First-principles data

RPBE run on lone In adatom on the Ru(0001)-(1×1)-H surface with H at the fcc sites, without surface reaction (remark: the same calculation in r2SCAN+rVV10 missed its lab check) finished: energy gain on adsorption of an isolated atom, E(slab) + E(free atom) − E(adatom/slab) = 1.90 eV
ωB97M-V/SMD//B3LYP-D4 run on first transition state in the aqueous cleavage of the Si-O bond of Si(OSi(OH)3)2F-OSi(OH)3 (a cluster model of SiO2) by HF, 3 further explicit waters, etchant at 1 mol/L, associative path; at this point: Si-F forms and H transfer finished: Wiberg bond index of the Si–O bond to the leaving group = 0.70, q_IAO(central Si) = 1.99 e, leaving O atom charge (IAO) = -1.01 e, WBI of the forming Si–F bond = 0.22
PBEsol ΔSCF on r²SCAN+rVV10 geometries run on β-Si3N4(0001) slab terminated by 6.0 NH2 and 6.0 NH per square nanometer of surface, surface N atom (bonded to 2 H and 2 Si; donating 2 H bonds to N; 1.4 Å below the adsorbate-free surface's top heavy atom) beside intact adsorbed TiI4, surface coverage 0.67 nm⁻² (remark: its lab check passed, but had no case like this; a bond of the surface opens) finished: N 1s core ionization energy (relative to the vacuum level of the surface with no adsorbate, calibrated using one experimental peak) = 402.98 eV, N 1s binding energy shift relative to the substrate peak = 2.43 eV
r²SCAN run on hexagonal osmium (space group No. 194), osmium vacancy hopping, self-diffusion (remark: not checked against measurements) finished: Em in the (001) plane = 3.22 eV, Em (3D), upper bound = 3.37 eV
PBEsol on rescaled r²SCAN geometries run on cubic nickel monoaluminide (space group No. 221), unsupported 1.29-nm-thick nanosheet with (100) faces, made, 9 atomic layers, Al-terminated on both sides, ordered F adlayer of 6.1 atoms/nm² on the top surface, T = 300 K, transport along [011] (remark: not checked against measurements) finished: G_ball/W (ΔEF = -0.2 eV) = 16.4 G₀/nm, G_ball/W (ΔEF = -0.1 eV) = 16.0 G₀/nm, G_ball/W (ΔEF = +0.1 eV) = 16.0 G₀/nm, G_ball/W (ΔEF = +0.2 eV) = 14.7 G₀/nm
HSE06 on r²SCAN geometries run on non-crystalline InGaZnO4, Zn atom (neighbours O at 1.94, 1.95, 1.95 and 2.22 Å; nearest metal In at 2.92 Å; 4.21 Å from the defect) at an O vacancy (charge +1; the missing O was bonded to 2 Ga and 2 Zn; nearest metals Ga at 1.6 Å, Zn at 1.9 Å, Zn at 2.4 Å, Ga at 2.4 Å and Zn at 3.5 Å) (remark: not checked against measurements; a learned potential made the glass; the isotropic part lacks core polarization; this form is never the stable one in HSE06) finished: A_iso(⁶⁷Zn) = 10.3 MHz, principal value of A(⁶⁷Zn) with the smallest magnitude = 9.6 MHz, zinc-67 principal hyperfine parameter A of intermediate magnitude = 9.7 MHz, ⁶⁷Zn hyperfine coupling Azz (largest-magnitude principal value) = 11.5 MHz
HSE06-D3(BJ)//r²SCAN+rVV10 run on H-terminated Si(001)-(2×1) under −1.5% in-plane strain, reaction BH3(g) + H* → BH2* + H2(g) (exchange with a surface group; the two bonds swap partners) at a surface Si atom, 2.29 nm² supercell (remark: not checked against measurements; a higher saddle may lie on the way; no saddle was found) finished: Ea (relative to the adsorbed state) = 0.88 eV
r²SCAN+rVV10 run on ZnO (wurtzite), Mg content 66.7% of cation sites, (0001)-oriented film at 0% biaxial strain, single Mg32Zn16O48 special quasirandom structure (remark: not checked against measurements) finished: basal-plane static dielectric constant at fixed strain = 6.17, ε33^S (static) = 7.36
r²SCAN+rVV10 run on glassy CaMgSi2O6, reaction Si-O + H2O → Si-OH + H-O of one molecule with one Si-O bond, reaction at Si in 4-fold O coordination, cleaving a representative 1.62 Å bond to O that is linked to 1 Si and 2 Ca at 94° and 108° to the cleaved bond (remark: barely checked against measurements; a learned potential made the glass; other bonds change too; probably about 0.2 eV too low, to judge by coupled cluster on molecules; the search is unsure in glasses with a metal; the highest of 2 saddles; includes the molecule's move from another atom, where it may react more easily; a higher saddle may lie on the way) finished: activation energy relative to the molecule's lowest-energy state next to the bond = 1.11 eV
scalar-relativistic r²SCAN run on isolated neutral Be–Os diatomic system, lowest state found, E_int/Vnn, with Vnn the nuclear repulsion energy (remark: not checked against measurements) finished: ratio of the interatomic potential to the unscreened nuclear Coulomb repulsion at 0.15 Å = 0.304, ratio of the interatomic potential to the unscreened nuclear Coulomb repulsion at 0.2 Å = 0.224, ratio of the interatomic potential to the unscreened nuclear Coulomb repulsion at 0.25 Å = 0.170, ratio of the interatomic potential to the unscreened nuclear Coulomb repulsion at 0.3 Å = 0.134, ratio of the interatomic potential to the unscreened nuclear Coulomb repulsion at 0.35 Å = 0.106, ratio of the interatomic potential to the unscreened nuclear Coulomb repulsion at 0.4 Å = 0.0847
rev-vdW-DF2 run on the reaction Si3H8* → SiH3SiHSiH3* + H* on Ni/Si-terminated NiSi(111) precovered with 2.6 Si per nm², 1.16 nm² cell (remark: this method missed its lab check on clean surfaces' barriers) finished: activation energy (Ea) relative to the adsorbed reactant state = 0.19 eV, ETS − E(separately adsorbed products) = 1.03 eV, apparent activation barrier, referenced to the gas-phase reactant = -0.33 eV
ωB97X-D3(BJ) run on product complex of the gas-phase reaction Ru(EtCp)(dmpd) + Si(NH2)4 → Ru(NHSi(NH2)3)(dmpd) + EtCpH, singlet; second reactant: a molecular model of an amino group; surface modeled: silicon nitride; EtCpH: 1-ethylcyclopentadiene, dmpd: 2,4-dimethylpentadienyl finished: ruthenium–carbon distance for the bond that the reaction cleaves = 2.21 Å, Ru–C Mayer BO (bond cleaved in the reaction) = 1.21, hydrogen–nitrogen distance for the bond that the reaction cleaves = 2.46 Å, H–N Mayer BO (bond cleaved in the reaction) = 0.00, d(Ru–N) for the bond formed by the reaction = 2.11 Å, Mayer bond index of the Ru-N bond that the reaction creates = 0.55
HSE06 on r²SCAN geometries run on amorphous phase of In-Ga-Zn-O with 2:2:1 cation stoichiometry, O atom (bonded to 3 In and 1 Ga; 3.92 Å from the defect) at interstitial H (charge +1; as a hydroxyl; nearest metals Zn at 2.4 Å, Zn at 2.4 Å, In at 2.7 Å, In at 3.4 Å and Ga at 3.5 Å) (remark: such values missed their lab check; a learned potential made the glass) finished: ¹⁷O QCC (C_Q) = 2.22 MHz
optB88-vdW//r²SCAN+rVV10 run on Cu(111) (clean surface), reaction [C5H7O2]* + Ru(tmm)(CO)3 → [C5H7O2]Ru(tmm)(CO)2* + CO (Ru(tmm)(CO)3 = tricarbonyl(trimethylenemethane)ruthenium) at a full inhibitor layer of acetylacetone (enol) (bound by Hacac → C5H7O2* + ½ H2; 2.7 per nm²), surface cell area 1.48 nm² (remark: not checked against measurements; from a constrained structure, not a true saddle) finished: ΔETS (vs. separated reactants) = 1.50 eV, activation energy Ea referenced to the adsorbed state = 2.00 eV
RPBE + harmonic transition-state theory run on cubic nickel (space group No. 225), chlorine hopping between interstitial positions, ferromagnetic state, Cl2 pressure of 1 bar, extrapolated from the dilute limit, ignoring compound formation (remark: not checked against measurements) finished: log₁₀ of the permeability Φ (atoms m⁻¹ s⁻¹) at 100 °C = -52.4, log₁₀ of the permeability Φ (atoms m⁻¹ s⁻¹) at 400 °C = -21.2, log₁₀ of the permeability Φ (atoms m⁻¹ s⁻¹) at 800 °C = -6.6
r²SCAN+rVV10 run on CHF3 adsorbed on the clean m-HfO2(-111) surface, not dissociated, surface concentration 0.76E14 cm-2 (remark: not checked against measurements) finished: electronic adsorption energy ΔE_ads, exothermic negative = -0.76 eV